First-principles data

Crystal & Space group & Method & Lattice parameter a [angstrom] & Lattice parameter c [angstrom] & D$_{calc}$ [g/cm^3] & Average nearest-neighbor distance [angstrom] \\
\hline
RaIrPtSe$_6$ & P312, no. 149 & DFT (r2SCAN) & 6.413 & 7.522 & 6.737 & 2.564 \\